{"compound": "manganese telluride MnTe₂", "space_group": "P-3m1, trigonal", "system": "on the lattice of VTe2", "method": "DFT (LDA)", "lowest zone-center optical phonon frequency (negative if imaginary) [1/cm]": 103.9}
{"compound": "Cs2NaCaF6", "space_group": "Fm-3m", "system": "at 6 GPa", "method": "HSE12s", "average volume per atom [Å³ per atom]": 16.1}
{"compound": "silver rhodium sulfide AgRhS₂", "space_group": "R-3m, rhombohedral", "method": "DFT (LDA)", "calculated Eg [eV]": 0.58}
{"compound": "CaZn₂GaAl intermetallic", "space_group": "F222, orthorhombic", "method": "DFT (LDA)", "electronic density of states near the Fermi level (within about 0.4 eV) [states/eV per atom]": 0.320}
{"compound": "NbPd₂ intermetallic", "space_group": "Immm, orthorhombic", "system": "-1% biaxial strain in the (100) plane", "method": "DFT-PBEsol", "electronic density of states near the Fermi level (within about 0.2 eV) [states/eV per atom]": 0.610, "average Fermi velocity [10⁵ m/s]": 5.409, "E_strain [meV per atom]": 3.736, "average of the two in-plane principal stresses (tension taken as positive) [GPa]": -3.751}
{"compound": "BSe", "space_group": "R-3m", "system": "at 1.5 GPa", "method": "rev-vdW-DF2", "lowest zone-center optical phonon frequency (negative if imaginary) [1/cm]": 128.2}
{"compound": "Hf₂CO", "space_group": "I4₁/amd, tetragonal", "method": "SevenNet-l3i5 (machine-learned potential)", "second-order elastic constant C44 [GPa]": 84.41, "Poisson's ratio νH in the Hill approximation": 0.315, "longitudinal sound velocity vl (polycrystalline) [km/s]": 5.547, "polycrystalline transverse sound velocity [km/s]": 2.885, "ΘD (elastic) [K]": 419.8}
{"compound": "Al₃GaN₂P₂", "space_group": "P3m1, trigonal", "system": "+4.5% biaxial strain in the (0001) plane, other dimensions held", "method": "WC", "E_strain [meV per atom]": 44.73, "average of the two in-plane principal stresses (tension taken as positive) [GPa]": 9.544}
{"compound": "indium gallium aluminum phosphide In₂GaAl₂P₅", "space_group": "I-4m2, tetragonal", "method": "PET-MAD-S 1.6 (machine-learned potential)", "E_f [eV/atom]": -0.53}
{"compound": "hexagonal FeGe", "space_group": "P6/mmm", "system": "-3.6% uniaxial strain along [1-100]", "method": "HSEsol", "electronic density of states near the Fermi level (within about 0.2 eV) [states/eV per atom]": 0.327, "DOS spin polarization near EF [%]": -6.52, "highest spin magnetic moment among all atomic sites [μ_B]": 2.807, "E_strain [meV per atom]": 14.53, "σ (uniaxial, tension positive) [GPa]": -8.588, "experimental value": "unstrained FeGe (hexagonal, P6/mmm): ordered moment = 1.67 μB (for Fe, 4.2 K)"}
{"compound": "RhPtAl₂ intermetallic", "space_group": "Pmmm, orthorhombic", "method": "DFT-r2SCAN", "average volume per atom [Å³ per atom]": 13.8}
{"compound": "MoNi₃Zn₂ intermetallic", "space_group": "P4/mmm, tetragonal", "method": "DFT-PBEsol", "remark": "without LO-TO splitting", "highest optical phonon frequency at Γ [1/cm]": 266}